Q: What does optPBE-vdW give for Ga substituting for Au in Ba-Au-Bi compound BaAu4Bi (space group No. 216) (on 1 of 16 sublattice sites)?
A: The electronic DOS in a window of about ±0.4 eV centered on the Fermi energy is 0.285 states/eV per atom.

Q: What does HISS give for Rh2Al2Si (rhodium aluminum silicide) (space group No. 164)?
A: The electronic DOS in a window of about ±0.4 eV centered on the Fermi energy is 0.294 states/eV per atom.

Task: estimate the HSEsol result for C substituting for N in NiLaSiN (space group No. 129) (on 1 of 8 sublattice sites).
Answer: electronic DOS in a window of about ±0.4 eV centered on the Fermi energy 0.337 states/eV per atom

Q: What does HSE give for Ag substituting for Ni (6-fold site) in Hf-Ni-Al compound HfNiAl (space group No. 189) (on 1 of 9 sublattice sites)?
A: The electronic DOS in a window of about ±0.4 eV centered on the Fermi energy is 0.293 states/eV per atom.

Q: What does GGA-PBEsol give for Te substituting for As in Cs4AsI (space group R-3m) (1 in 4)?
A: The electronic DOS in a window of about ±0.4 eV centered on the Fermi energy is 0.312 states/eV per atom.

Q: What does GGA-PBEsol give for silver(I) fluoride (AgF) (space group No. 194)?
A: The electronic DOS in a window of about ±0.4 eV centered on the Fermi energy is 0.534 states/eV per atom.

Q: What does r²SCAN+rVV10 give for Ni2GaS3 (nickel gallium sulfide) (space group No. 9)?
A: The electronic DOS in a window of about ±0.4 eV centered on the Fermi energy is 0.758 states/eV per atom.

Task: estimate the r²SCAN result for Ir substituting for Co in CoGaGe (space group Pnma) (1 in 8).
Answer: electronic DOS in a window of about ±0.4 eV centered on the Fermi energy 0.506 states/eV per atom

Q: What does BEEF-vdW give for a neutral P monovacancy (10-fold site) in Ni12P5 (nickel phosphide) (space group No. 2) (simulation box of 34 atoms) (remark: doubtful: the average over energy may be far from the value at the Fermi level itself, and can even change the other way)?
A: The electronic DOS in a window of about ±0.4 eV centered on the Fermi energy is 0.538 states/eV per atom.

Q: What does optB88-vdW give for Au substituting for Cu (next to 6 Al and 6 Cu) in AgCu4Al3 (space group P3m1) (25% Au)?
A: The electronic DOS in a window of about ±0.4 eV centered on the Fermi energy is 0.296 states/eV per atom.

Q: What does r²SCAN give for Pb substituting for Ge in V5BGe3 (space group No. 193) (doped with 16.7% lead)?
A: The electronic DOS in a window of about ±0.4 eV centered on the Fermi energy is 0.729 states/eV per atom.

Q: What does HSE12 give for ordered Ta0.75Nb0.25C (space group No. 166)?
A: The electronic DOS in a window of about ±0.4 eV centered on the Fermi energy is 0.248 states/eV per atom.

Q: What does GGA-PBEsol give for Al4NP2Sb (space group No. 25)?
A: The electronic DOS in a window of about ±0.4 eV centered on the Fermi energy is 0.164 states/eV per atom.

In experiments on Mn3Si (DO3, Fm-3m), the ordered moment is 0.19 μB (for Mn, A,C site).
Q: What does GGA-PBEsol give for trimanganese silicide (Mn3Si) (space group No. 59) (remark: doubtful: two programs disagree under PBEsol)?
A: The electronic DOS in a window of about ±0.4 eV centered on the Fermi energy is 0.996 states/eV per atom, the spin polarization near the Fermi level is -2.50 % and the maximum atom-resolved spin moment is 1.817 μ_B.

Task: estimate the HSE result for W substituting for Hf (site 2 of 4) in Hf7TiC8 (space group R-3m) (1 in 21).
Answer: electronic DOS in a window of about ±0.4 eV centered on the Fermi energy 0.128 states/eV per atom

Task: estimate the GFN1-xTB (tight binding) result for SnGe14C (space group No. 156).
Answer: electronic DOS in a window of about ±0.4 eV centered on the Fermi energy 0.146 states/eV per atom

Q: What does PBEsol+SOC give for UCo3 (space group R-3m)?
A: The electronic DOS in a window of about ±0.4 eV centered on the Fermi energy is 1.709 states/eV per atom.

Task: estimate the AM05 result for Mg substituting for Si in Co3Si (cobalt silicide) (space group No. 194) (on 1 of 6 sublattice sites) (remark: doubtful: the cells may be in different spin or electronic states, so their differences needn't come from the stated change).
Answer: electronic DOS in a window of about ±0.4 eV centered on the Fermi energy 1.346 states/eV per atom

Q: What does LDA give for As substituting for S (site 1 of 3) in Ti3InS6 (titanium indium sulfide) (space group No. 164) (on 1 of 18 sublattice sites)?
A: The electronic DOS in a window of about ±0.4 eV centered on the Fermi energy is 0.378 states/eV per atom.

Q: What does LDA give for As substituting for Ga in V2GaC (space group P63/mmc) (1 in 8)?
A: The electronic DOS in a window of about ±0.4 eV centered on the Fermi energy is 0.614 states/eV per atom.

Q: What does SOGGA give for neutral Zn on the Ag site in Ag-Zn-Al compound Ag2Zn3Al2 (space group No. 12) (simulation box of 28 atoms)?
A: The electronic DOS in a window of about ±0.4 eV centered on the Fermi energy is 0.325 states/eV per atom.

Q: What does r²SCAN+D3(BJ) give for a neutral Si vacancy in YRhPtSi2 (space group I-4m2) (25-atom cell)?
A: The electronic DOS in a window of about ±0.4 eV centered on the Fermi energy is 0.457 states/eV per atom.

Q: What does HSEsol give for neutral Pd on the Bi site (4-fold site) in Sr2Pd4GeBi3 (space group No. 115) (simulation box of 30 atoms)?
A: The electronic DOS in a window of about ±0.4 eV centered on the Fermi energy is 0.416 states/eV per atom.

Task: estimate the r²SCAN+rVV10 result for N substituting for O in Ca6Mg2O (space group Fm-3m) (1 in 4).
Answer: electronic DOS in a window of about ±0.4 eV centered on the Fermi energy 0.743 states/eV per atom